DFT results

Formula	System	Theory	Remark	Result
(-111) facet of monoclinic HfO2 bearing 2.3 terminal and 2.3 bridging hydroxyl (OH) groups per square nanometer	reaction C3H9OSi* + H* → C3H10OSi at a full inhibitor layer of (dimethylamino)trimethylsilane (bound by SiMe3(NMe2) + H* → SiC3H9* + C2H7N; 3.1 per nm²), 1.31 nm² supercell	transition-state theory on HSE06-D3(BJ)//r²SCAN+rVV10	r2SCAN+rVV10 missed its lab check on layers' densities and losses	EA (Arrhenius) for volatile product desorption at 250 °C 1.27 eV; log10[k_des(product) (s⁻¹)] at 250 °C 6.1
clean (0001) facet of Co	reaction Ru(EtCp)2 → Ru(EtCp)* + EtCp* (Ru(EtCp)2 = bis(ethylcyclopentadienyl)ruthenium) at a full inhibitor layer of trimethoxy(propyl)silane (bound by Si(nPr)(OMe)3 → SiC6H15O3* + ½ H2; 1.4 per nm²), less one molecule per cell,, 1.47 nm² supercell	rev-vdW-DF2//r²SCAN+rVV10	not checked against measurements	final-state energy with products adsorbed, relative to reactants at infinite separation -1.64 eV
amorphous SiO2 with 4.1 OH per nm²	reaction O-H* + Ir(MeCp)(chd) → O-Ir(chd)* + MeCpH (Ir(MeCp)(chd) = (1,3-cyclohexadiene)(methylcyclopentadienyl)iridium) at a full inhibitor layer of (dimethylamino)trimethylsilane (bound by SiMe3(NMe2) + H* → SiC3H9* + C2H7N; 2.8 per nm²), 1.45 nm² cell, gas at 10 Pa	transition-state theory on rev-vdW-DF2//r²SCAN+rVV10	not checked against measurements; from a constrained structure, not a true saddle; one patch of a glass that a learned potential made; the slab has a lower form; with estimated vibrations	Arrhenius activation energy referenced to the adsorbed state at 250 °C 3.98 eV; log10 of the first-order rate constant for reaction of the adsorbed species, in s⁻¹, at 250 °C -24.9; log10 of the reaction probability at 250 °C -39.1
bare Cu(111)	reaction Hf(NMe2)4 → Hf(NMe2)3* + NMe2* (Hf(NMe2)4 = tetrakis(dimethylamido)hafnium) at a full inhibitor layer of 1,3-diisopropylimidazol-2-ylidene (bound by IiPr → IiPr*; 1.3 per nm²), 1.48 nm² cell, gas at 10 Pa	transition-state theory on optB88-vdW//r²SCAN+rVV10	not checked against measurements; an unconfirmed saddle; the inhibitors move aside, over an unknown barrier; the product can fall back, so it assumes a further step that takes 1 s; with estimated vibrations	log10 of the site-normalized net reaction rate in s⁻¹ at 150 °C, with competing channels neglected -30.2; log10 of the site-normalized net reaction rate in s⁻¹ at 250 °C, with competing channels neglected -27.9; log10 of the site-normalized net reaction rate in s⁻¹ at 350 °C, with competing channels neglected -26.4
pristine TiN(100)	reaction MoO2Cl2 → MoO2Cl2* (between the inhibitors) at a full inhibitor layer of 2,2,6,6-tetramethyl-3,5-heptanedione (enol) (bound by Hthd → C11H19O2* + ½ H2; 1.7 per nm²), 10 Pa gas pressure, 1.78 nm² cell	transition-state theory on rev-vdW-DF2//r²SCAN+rVV10	not checked against measurements; from a constrained structure, not a true saddle; its electronic state is in doubt; the adsorbed precursor is ionized, so this holds only at about one per cell; the top may be a constrained point on the way into the layer; with estimated vibrations	log10 of the site-normalized net reaction rate in s⁻¹ at 250 °C, with competing channels neglected 4.2; log10 of the site-normalized net reaction rate in s⁻¹ at 400 °C, with competing channels neglected 3.9; log10 of the site-normalized net reaction rate in s⁻¹ at 550 °C, with competing channels neglected 3.4
hydroxylated (0001) face of hexagonal wurtzite ZnO with OH in bridging positions at 5.6 groups per nm²	reaction MoCl5 → MoCl4* + Cl* at a full inhibitor layer of aniline (bound by aniline + OH* → C6H6N* + H2O; 4.9 per nm²), less one molecule per cell,, 10 Pa gas pressure, 1.44 nm² cell	transition-state theory on r²SCAN+rVV10	not checked against measurements; from a constrained structure, not a true saddle; in the adsorbed product the ligand only bridges to the surface; other bonds change too; the inhibitors move aside, over an unknown barrier; the polar slab has an unscreened field; the top may be a constrained point on the way into the layer; the top of the way in, as none of the reaction's own was located; with estimated vibrations	log10 of the reverse rate constant in s⁻¹ at 400 °C 8.8
hydroxylated m-ZrO2(-111) with 4.5 × 10¹⁴ bridging OH/cm²	tetrakis(dimethylamido)zirconium adsorbed on a full inhibitor layer of aniline (bound by aniline + OH* → C6H6N* + H2O; 2.3 per nm²), less one molecule per cell,, 10 Pa gas pressure, 1.33 nm² cell	transition-state theory on ωB97M-V//r²SCAN+rVV10	not checked against measurements; with estimated vibrations	log10 of the fractional coverage of physisorbed or chemisorbed intact molecules in equilibrium with the gas at 250 °C, not counting reactions 0.0
bare Ru(0001)	reaction MoO2Cl2 → MoOCl2* + O* at a full inhibitor layer of butylphosphonic acid (bound by BuPO3H2 → PC4H10O3* + ½ H2; 5.7 per nm²), 1.57 nm² cell, gas at 10 Pa	transition-state theory on r²SCAN+rVV10	not checked against measurements; a higher saddle may lie on the way; an inhibitor lifts off the surface, over an unknown barrier; from a constrained structure, not a true saddle; includes a rearrangement of the surface; other bonds change too; the adsorbed precursor is ionized, so this holds only at about one per cell; the inhibitors move aside, over an unknown barrier; the product can fall back, so it assumes a further step that takes 1 s; the reference layer relaxed to a lower form; the top may be a constrained point on the way into the layer; with estimated vibrations	log10 of the site-normalized net reaction rate in s⁻¹ at 250 °C, with competing channels neglected -16.7; log10 of the site-normalized net reaction rate in s⁻¹ at 400 °C, with competing channels neglected -13.1
clean (110) facet of W	inhibitor layer of (tert-butyl)(dimethylamino)dimethylsilane (bound by SiMe2(tBu)(NMe2) → SiC8H20N* + ½ H2), 1.48 nm² supercell	optB88-vdW//r²SCAN+rVV10	r2SCAN+rVV10 missed its lab check on layers' densities and losses; its electronic state is in doubt	differential reaction energy per molecule between coverages of 0 and 0.7 nm⁻² -1.30 eV
clean (110) facet of Mo	reaction Si(OH)(OtBu)3 → Si(OH)(OtBu)2* + OtBu* (Si(OH)(OtBu)3 = tris(tert-butoxy)(hydroxy)silane) at a full inhibitor layer of (dimethylamino)trimethylsilane (bound by SiMe3(NMe2) → SiC5H14N* + ½ H2; 2.0 per nm²), 10 Pa gas pressure, 1.54 nm² cell	transition-state theory on r²SCAN+rVV10	not checked against measurements; a higher saddle may lie on the way; from a constrained structure, not a true saddle; the inhibitors move aside, over an unknown barrier; with estimated vibrations	log10(A / s⁻¹) for the reaction from the adsorbed state at 250 °C 11.8; log10 of the first-order rate constant for reaction of the adsorbed species, in s⁻¹, at 250 °C -22.2
Si(100)(2×1) saturated with one NH2/H pair per dimer (all NH2 on one side of the row)	reaction N-H* + MoO2Cl2 → N-MoOCl2(OH)*, 1.18 nm² supercell	optB88-vdW//r²SCAN+rVV10	not checked against measurements; other bonds change too	final-state energy with products adsorbed, relative to reactants at infinite separation -1.56 eV
amorphous MoO3, OH coverage 4.1 nm⁻² (native MoOx model)	reaction O-H* + MoCl5 → O-MoCl4* + HCl at a full inhibitor layer of (dimethylamino)trimethylsilane (bound by SiMe3(NMe2) + H* → SiC3H9* + C2H7N; 2.7 per nm²), 1.46 nm² supercell	rev-vdW-DF2//r²SCAN+rVV10	not checked against measurements; a surface atom is drawn up, over an unknown barrier; from a constrained structure, not a true saddle; may be too low, as electrons probably enter the slab's coarsely sampled conduction band; one patch of a glass that a learned potential made; the true top may be higher	energy of the transition state with respect to the separated reactants -0.22 eV; ΔE‡ (from the adsorbed state) 0.38 eV; shift of the transition-state energy by the inhibitor, inhibited less uninhibited surface, each at its best site 0.00 eV
bare β-Mo2N(001)	reaction Hf(NMe2)4 → C8H23HfN4* + H* (by C-H scission, on the surface's metal atoms; Hf(NMe2)4 = tetrakis(dimethylamido)hafnium), 1.44 nm² supercell	optB88-vdW//r²SCAN+rVV10	not checked against measurements; its electronic state is in doubt; r2SCAN+rVV10's magnetism here may be an artefact; the slab has a lower form	final-state energy with products adsorbed, relative to reactants at infinite separation -3.80 eV
wurtzite-type CoO(0001) surface with a bridging OH coverage of 5.7 nm⁻² (model of the native oxide of Co)	reaction [C4H9O3P]H* + MoO2Cl2 → [C4H9O3P]MoOCl2(OH)* at a full inhibitor layer of butylphosphonic acid (bound by BuPO3H2 → PC4H10O3* + H*; 2.8 per nm²), 1.40 nm² supercell	r²SCAN+rVV10	not checked against measurements	energy of the transition state with respect to the separated reactants -1.01 eV; ΔE‡ (from the adsorbed state) 0.13 eV
amorphous TiO2 (4.1 OH per nm²) after chemisorption of Mo(PhEt)2 as O-Mo(PhEt)(PhEt·H)* at O-H* sites, with no ligand released	reaction Mo(PhEt)(PhEt·H)* + H2 → MoH(PhEt)(PhEt·H)* + H* (with that H on an atom that held the fragment), 1.46 nm² supercell	r²SCAN+rVV10	a product has no bond to the surface, and might desorb; one patch of a glass that a learned potential made; other bonds change too; the precursor's own reaction is doubtful	H-O distance of the bond formed in the reaction, in the product geometry 0.99 Å; Mo-H distance of the bond formed in the reaction, in the product geometry 1.71 Å
hexagonal La2O3(0001) surface with a hydroxyl density of 10.0 OH/nm²	reaction O-H* + Ru(EtCp)2 → O-Ru(EtCp)* + EtCpH (Ru(EtCp)2 = bis(ethylcyclopentadienyl)ruthenium) at a full inhibitor layer of aniline (bound by aniline + OH* → C6H6N* + H2O; 3.3 per nm²), 10 Pa gas pressure, 1.20 nm² cell	transition-state theory on HSE06-D3(BJ)//r²SCAN+rVV10	not checked against measurements; from a constrained structure, not a true saddle; the slab has a lower form; the surface has many forms, and lower ones may exist; with estimated vibrations	log10 of the first-order rate constant for reaction of the adsorbed species, in s⁻¹, at 250 °C -43.4
amorphous Al2O3 with 7.2×10¹⁴ OH/cm²	reaction [C6H6N]* + GaCl3 → Cl* + [C6H6N]GaCl2 at a full inhibitor layer of aniline (bound by aniline + OH* → C6H6N* + H2O; 4.5 per nm²), 1.11 nm² supercell	optB88-vdW//r²SCAN+rVV10	not checked against measurements; an unconfirmed saddle; one patch of a glass that a learned potential made; the slab has a lower form	energy of the transition state with respect to the separated reactants 1.05 eV; ΔE‡ (from the adsorbed state) 1.69 eV